1. RhPtBi3Sb (space group #12), no spin: r2SCAN meta-GGA E_form -0.22 eV/atom